Within DFT (r2SCAN), Be substituting for Ni (site 1 of 2) in alpha-NiMoO4 [C2/m] (1 in 4) is found to have a calculated widest gap near the Fermi level of 2.319 eV and a calculated gap between filled and empty levels of 2.319 eV. Measurements on undoped NiMoO4 (C2/m) find a band gap of 2.0 eV.
Zr2MoB6 [#191] was studied in DFT (r2SCAN), where its volume equals 9.7 Å³/atom.
Within rVV10, a sheet of PtSSe [Cm] (1 layer) (remark: doubtful) is found to have an electron affinity of 4.52 eV.
Pb_{Sn} (3-fold site) in SnSTe [#160] (1-in-8 replacement) was studied in TM (remark: doubtful: it includes the strain energy of another functional's geometry), where its substitution energy equals 0.63 eV.